low-density a-InGaZnO4 (ρ = 5.24 g/cm³), Ga atom (bonded to 4 O; 3.85 Å from the defect) at an O vacancy (charge +2; the missing O was bonded to 2 Ga and 1 Zn; nearest metals Zn at 2.3 Å, Ga at 2.5 Å, Ga at 2.7 Å, In at 3.3 Å and Ga at 3.8 Å) by LAK on r2SCAN geometries (remark: such values missed their lab check; a learned potential made the glass; includes a lasting rearrangement of the glass; the sign means little, as η is near 1) → quadrupole interaction constant C_Q of the ⁷¹Ga nucleus -12.6 MHz
thermal Ru ALD on Ru(0001) using (ethylbenzene)(1,3-butadiene)Ru(0) and N2H4, doses: 10 Pa for 2 s then 100 Pa for 10 s, with 5 s purges, PhEt: ethylbenzene by a mean-field microkinetic model on RPBE//rev-vdW-DF2 (worse than guessing on published processes) (remark: this model missed its lab check; the precursor already loosens a ligand as it lands; the model has no sink for the precursor's carbon, so any that stays limits growth; no sign that the precursor is stable) → upper edge of the ALD window within the scanned range of 50 to 400 °C 400 °C